Simulation summary

According to r²SCAN on PBEsol geometries, Al₂Ca in amorphous form (melt-quenched) (remark: a learned potential made the glass) has an estimated proportion of the projected density of states (PDOS) at EF due to Al of 52 % and an estimated proportion of the projected density of states (PDOS) at EF due to Ca of 48 %.